Formula & Symmetry & System & Method & Result \\
\hline
monoclinic CsAgS$_{3}$ & C2/c & under biaxial strain of +2% in the (001) plane, other dimensions fixed & HSE06 hybrid DFT & nearest-neighbor distance averaged over all atoms 2.440 Å; shortest Ag–neighbor distance in the first coordination shell 2.373 Å; longest Ag bond length in the first coordination shell 2.373 Å \\
LaCdPS & R-3m & +3.6% shear strain between [0001] and [1-100] & r2SCAN meta-GGA & nearest-neighbor distance averaged over all atoms 2.730 Å; shortest P–neighbor distance in the first coordination shell 2.699 Å; longest P bond length in the first coordination shell 2.747 Å \\
In2SnF4 & I4/mmm & on the lattice of In2PbF4 & rev-vdW-DF2 & nearest-neighbor distance averaged over all atoms 2.493 Å; mean bond length between the Sn site and its 8 nearest neighbours 2.535 Å \\
rhombohedral CaLa$_{2}$PbO$_{6}$ & R-3 & using the CaLa$_{2}$GeO$_{6}$ cell parameters & HSE06 hybrid DFT & nearest-neighbor distance averaged over all atoms 2.119 Å; mean bond length between the Pb site and its 6 nearest neighbours 2.073 Å \\
A15 Zr$_{3}$Au & Pm-3n & under biaxial strain of -3% in the (110) plane, other dimensions fixed & r2SCAN meta-GGA & nearest-neighbor distance averaged over all atoms 2.772 Å; shortest Au–neighbor distance in the first coordination shell 2.988 Å; longest Au bond length in the first coordination shell 3.080 Å \\
tetragonal TaPd & P4/nmm & under biaxial strain of +3% in the (001) plane, other dimensions fixed & r2SCAN meta-GGA & nearest-neighbor distance averaged over all atoms 2.753 Å; shortest Pd–neighbor distance in the first coordination shell 2.753 Å; longest Pd bond length in the first coordination shell 3.390 Å \\
tetragonal Au$_{7}$Li & I4/mmm & using the Au$_{7}$Cu cell parameters & r2SCAN meta-GGA & nearest-neighbor distance averaged over all atoms 2.842 Å; mean bond length between the Li site and its 12 nearest neighbours 2.846 Å \\
Ti6C3N & C2 & on the lattice of Zr6C3N & r2SCAN meta-GGA & nearest-neighbor distance averaged over all atoms 2.157 Å; mean bond length between the Ti site and its 4 nearest neighbours 2.277 Å \\
AgCu2PSe4 & P-42m & on the lattice of AgCu2VSe4 & GGA-PBEsol & nearest-neighbor distance averaged over all atoms 2.451 Å; mean bond length between the P site and its 4 nearest neighbours 2.516 Å \\
orthorhombic tin monoselenide & Pnma & sheared by +4.5% between the [100] and [001] axes & r2SCAN+rVV10 & nearest-neighbor distance averaged over all atoms 2.753 Å; shortest Sn–neighbor distance in the first coordination shell 2.746 Å; longest Sn bond length in the first coordination shell 2.779 Å \\
hexagonal Sr$_{2}$NiSi$_{3}$ & P-62m & using the Ba$_{2}$NiSi$_{3}$ cell parameters & r2SCAN meta-GGA & nearest-neighbor distance averaged over all atoms 2.729 Å; average first-shell bond length around the Sr site 3.685 Å \\
monoclinic NbFe$_{2}$Co$_{8}$ & C2/m & sheared by +1.8% between the [010] and [100] axes & GGA-PBEsol & nearest-neighbor distance averaged over all atoms 2.408 Å; shortest Fe–neighbor distance in the first coordination shell 2.405 Å; longest Fe bond length in the first coordination shell 2.555 Å \\
9R-BaRuO3 & R-3m & +1.5% uniaxial strain along [1-100], other dimensions held & r2SCAN meta-GGA & nearest-neighbor distance averaged over all atoms 2.172 Å; shortest O–neighbor distance in the first coordination shell 1.979 Å; longest O bond length in the first coordination shell 2.011 Å \\
tetragonal ScWO$_{4}$ & I4$_{1}$/a & using the LuWO$_{4}$ cell parameters & r2SCAN meta-GGA & nearest-neighbor distance averaged over all atoms 1.932 Å; mean bond length between the Sc site and its 8 nearest neighbours 2.314 Å \\
Y2S2Te & I4/mmm & on the lattice of Bi2S2Te & r2SCAN meta-GGA & nearest-neighbor distance averaged over all atoms 2.890 Å; mean bond length between the Y site and its 4 nearest neighbours 2.663 Å \\
orthorhombic lanthanum tantalate & - & sheared by +0.75% between the [001] and [100] axes & HSE06 hybrid DFT & nearest-neighbor distance averaged over all atoms 2.020 Å; shortest O–neighbor distance in the first coordination shell 1.901 Å; longest O bond length in the first coordination shell 2.081 Å \\